DFT results

- orthorhombic Sn3Ge4Si3 (Imm2, No. 44): DFT (r2SCAN) calculated Eg 0.3 eV
- rhombohedral MgGe3S2Se2 (R-3m, No. 166): DFT (PBEsol) calculated Eg 0.4 eV
- monoclinic Cd3SbI3 (Pm, No. 6): hybrid DFT (HSE06) calculated Eg 1.5 eV
- ZrAu2Al (P63/mmc), -1.6% biaxial strain in the (0001) plane: DFT (r2SCAN) calculated Eg 0.0 eV
- monoclinic Cd5Be3S7Te (Cm, No. 8): GW (G0W0 from r2SCAN) calculated Eg 2.6 eV
- triclinic C7H5NO5 (P-1, No. 2), ε_biax = -0.8% in the (100) plane: rVV10 calculated Eg 2.3 eV
- C2H2Cl4 (P21/c): MS1 calculated Eg 5.9 eV
- tetragonal CuGaCl4 (I-4, No. 82): GW (G0W0 from r2SCAN) calculated Eg 3.8 eV
- Tl2SnCl6 (Fm-3m): HSE06@PBE calculated Eg 3.4 eV
- tetragonal Mg2NaAlSe4 (I-42m, No. 121), fixed Mg2AgAlSe4 cell: WC calculated Eg 2.7 eV
- antiperovskite Ca3SnO (Pm-3m, No. 221), pressure: 1 GPa: DFT (PBEsol) calculated Eg 0.0 eV
- tetragonal Cu4InSn2Sb (I4/mmm, No. 139): hybrid DFT (HSE06) calculated Eg 0.0 eV
- monoclinic Cd3HfSe2Br6 (P21/c, No. 14): hybrid DFT (HSE06) calculated Eg 3.3 eV
- triclinic C4H5N3O5 (P-1, No. 2): HSE06+D3(BJ) calculated Eg 3.5 eV
- ScNb3C2P2 (P3m1), +1% uniaxial strain along [1-100], other dimensions held: HISS calculated Eg 0.0 eV
- rhombohedral AlBN2 (R3m, No. 160): DSH calculated Eg 5.2 eV
- hexagonal BaPdO3 (P63/mmc, No. 194): hybrid DFT (HSE06) calculated Eg 3.2 eV
- monoclinic Ba2LaTaO6 (C2/m, No. 12), +1% uniaxial deformation along [100]: MN12-SX calculated Eg 5.2 eV
- orthorhombic MgBe3SeTe3 (Amm2, No. 38): DFT (PBEsol) calculated Eg 1.3 eV
- monoclinic CoNi2 (C2/m, No. 12), -3% uniaxial deformation along [010]: PBEsol+DMFT calculated Eg 0.0 eV
- hexagonal LuIrAl (P-62m, No. 189): DFT (r2SCAN) calculated Eg 0.0 eV
- rhombohedral CsZn4P3 (R-3m, No. 166): hybrid DFT (HSE06) calculated Eg 1.0 eV
- rhombohedral K2Li2SrP2 (R-3m, No. 166): DFT (r2SCAN) calculated Eg 0.0 eV
- tetragonal Ba3SrMg4 (P4/mmm, No. 123), +3% uniaxial deformation along [001]: DFT (LDA) calculated Eg 0.0 eV